Computed values

| Formula | Symmetry | System | Method | Remark | Result | measured |
|---|---|---|---|---|---|---|
| Ta3SnO6 | P63/mcm | - | MACE-MPA-0 (machine-learned potential) | without LO-TO splitting | highest-frequency Γ mode without LO–TO splitting 565 cm-1 | - |
| Zr3Sr2BaO9 | P4/mmm | - | SevenNet-l3i5 (machine-learned potential) | - | E_f -3.2 eV atom⁻¹ | - |
| CsCl-type MgPd | Pm-3m | +3% uniaxial strain along [001], other dimensions held | DFT-r2SCAN | - | lowest zone-center optical phonon frequency (negative if imaginary) 228.7 cm-1 | - |
| Cu3Mg2O5 | I-4m2 | at 12 GPa | DFT-PBE | - | ρ 5.295 g/cc; average nearest-neighbor distance 1.940 Å; avg. NN distance at the Cu site (4 neighbors) 1.936 Å | - |
| GaBPAs | P3m1 | -2.4% biaxial strain in the (0001) plane | PET-MAD-S 1.6 (machine-learned potential) | - | average volume per atom 16 A^3/atom | - |
| TaMo2N3 | P-3m1 | at 9 GPa | DFT-PBE | - | average volume per atom 10 A^3/atom | - |
| Ge2SiN4 | Cc | at 8 GPa | PBE+D3(BJ) | - | calculated E_gap 3.0 eV | - |
| Ta2SrBaO6 | P4/mmm | - | TPSS | - | average volume per atom 14 A^3/atom | - |
| Ti2HfSe6 | - | sheet | DFT-PBEsol | - | average nearest-neighbor distance 2.559 Å; thickness t measured between outermost atomic centres 3.112 Å; a-axis length 6.157 Å; avg. NN distance at the Ti site (6 neighbors) 2.550 Å | - |
| rock-salt ScSb | Fm-3m | - | DFT-PBE | without LO-TO splitting | highest-frequency Γ mode without LO–TO splitting 207 cm-1 | - |
| ordered AlSe0.5S0.5 | P-6m2 | - | PBE+D4 | without LO-TO splitting | highest-frequency Γ mode without LO–TO splitting 484 cm-1 | - |
| SnBaO3 | Pm-3m | on the lattice of SrSnO3 | HSE06@PBE | - | calculated E_gap 3.2 eV | unstrained SnBaO3 (cubic perovskite, Pm-3m): band gap = 2.99 eV (single crystal, 297 K, indirect, optical transmission) |
| Ca2BaF6 | P-3m1 | -0.8% biaxial strain in the (0001) plane | HSE06@PBE | - | calculated minimum direct band gap 8.961 eV | - |
| Rb4SeS4 | P-43m | - | DFT-PBEsol | doubtful: it includes the strain energy of another functional's geometry | E_f -0.7 eV atom⁻¹ | - |
| TaNb2N3 | C2/m | at 10 GPa | DFT-r2SCAN | - | longest Ta–neighbour distance in the first coordination sphere 2.175 Å; volume change -3.064 % | - |
| orthorhombic CaCl2 | Pnnm | +1.2% biaxial strain in the (010) plane | HSE06@PBE | doubtful: the cell may not be fully relaxed | calculated E_gap 6.8 eV | unstrained CaCl2 (Pnnm): band gap = 10.5 eV (single crystal, XPS and quantum yield) |